{"compound": "rhombohedral MgLa2SiO6", "space_group": "R-3", "method": "HSE06+BSE", "BSE refractive index at 589 nm": 2.143}
{"compound": "tetragonal MgZn2O3", "space_group": "I-4m2", "system": "under biaxial strain of -1% in the (001) plane", "method": "HSE06+BSE", "BSE refractive index at 589 nm": 2.068}
{"compound": "cubic aluminum nitride", "space_group": "F-43m", "method": "G0W0+BSE", "BSE refractive index at 589 nm": 2.261, "expt.": "AlN (P63mc): refractive index = 2.15 (infrared)"}
{"compound": "monoclinic ordered Mg0.75Zn0.25O", "space_group": "C2/m", "system": "external pressure of 4.5 GPa", "method": "HSE06+BSE", "BSE refractive index at 589 nm": 1.910}
{"compound": "tetragonal thallium fluoride", "space_group": "P4/nmm", "system": "external pressure of 0.5 GPa", "method": "HSE06+BSE", "BSE refractive index at 589 nm": 2.625, "expt.": "TlF (Pbcm) at ambient pressure: refractive index = 2.055 (at 589 nm)"}
{"compound": "orthorhombic BaSr2CaO4", "space_group": "Cmmm", "system": "under biaxial strain of -1.6% in the (001) plane", "method": "HSE06+BSE", "BSE refractive index at 589 nm": 2.100}
{"compound": "trigonal AlGaSi2O6", "space_group": "P31m", "method": "HSE06+BSE", "BSE refractive index at 589 nm": 1.891}
{"compound": "tetragonal LiBaOH", "space_group": "P4/nmm", "method": "HSE06+BSE", "BSE refractive index at 589 nm": 2.185}
{"compound": "monoclinic CaMg5Se6", "space_group": "C2/m", "system": "under biaxial strain of +1% in the (100) plane", "method": "HSE06+BSE", "BSE refractive index at 589 nm": 2.694}
{"compound": "FrGaO2", "space_group": "I-42d", "method": "HSE06+BSE", "BSE refractive index at 589 nm": 2.009}
{"compound": "SnO2", "space_group": "P3221", "method": "HSE06+BSE", "BSE refractive index at 589 nm": 2.174, "expt.": "SnO2 (P42/mnm): refractive index = 1.997 (at 589 nm)"}
{"compound": "NaCl-type strontium oxide", "system": "shear strain of +3.6% between the [001] and [110] directions", "method": "HSE06+BSE", "BSE refractive index at 589 nm": 2.084, "expt.": "unstrained SrO (rock-salt, Fm-3m): refractive index = 1.87 (at 589 nm)"}
{"compound": "tetragonal LiAuAl2S4", "space_group": "I-4", "method": "HSE06+BSE", "BSE refractive index at 589 nm": 2.528}
{"compound": "tetragonal ordered Ga0.75Al0.25N", "space_group": "I-42m", "system": "-4.5% [001] uniaxial strain", "method": "HSE06+BSE", "BSE refractive index at 589 nm": 2.343}
{"compound": "tetragonal beryllium sulfide", "space_group": "P42/mnm", "system": "under biaxial strain of +3% in the (001) plane", "method": "HSE06+BSE", "BSE refractive index at 589 nm": 2.401}
{"compound": "wurtsalt ZnZrN2", "space_group": "P3m1", "system": "+3% biaxial strain in the (0001) plane, other dimensions held", "method": "HSE06+BSE", "BSE refractive index at 589 nm": 3.107}
{"compound": "rhombohedral ordered Mg0.5Zn0.5O", "space_group": "R-3m", "system": "shear strain of +5.4% between the [0001] and [11-20] directions", "method": "HSE06+BSE", "BSE refractive index at 589 nm": 2.023}
{"compound": "orthorhombic AlB2N3", "space_group": "Imm2", "method": "G0W0+BSE", "BSE refractive index at 589 nm": 2.144}
{"compound": "cubic perovskite CaSnO3", "space_group": "Pm-3m", "method": "HSE06+BSE", "BSE refractive index at 589 nm": 1.975}
{"compound": "zinc blende beryllium selenide", "space_group": "F-43m", "system": "under biaxial strain of +3% in the (001) plane", "method": "HSE06+BSE", "BSE refractive index at 589 nm": 2.648}
{"compound": "high-pressure clinoenstatite (magnesium metasilicate)", "system": "under biaxial strain of -0.75% in the (001) plane", "method": "HSE06+BSE", "BSE refractive index at 589 nm": 1.721, "expt.": "unstrained MgSiO3 (enstatite): refractive index = 1.65 (approximate average index)"}
{"compound": "MgS", "space_group": "P42/mnm", "system": "at 2 GPa", "method": "HSE06+BSE", "BSE refractive index at 589 nm": 2.196, "expt.": "MgS (Fm-3m) at ambient pressure: refractive index = 2.268 (at 589 nm, 298 K)"}
{"compound": "tetragonal NaLaSnO4", "space_group": "P4/nmm", "method": "G0W0+BSE", "BSE refractive index at 589 nm": 1.989}
{"compound": "monoclinic Sc2InAlN4", "space_group": "Pm", "system": "+1.5% biaxial strain parallel to (010), zero out-of-plane strain", "method": "G0W0+BSE", "BSE refractive index at 589 nm": 2.645}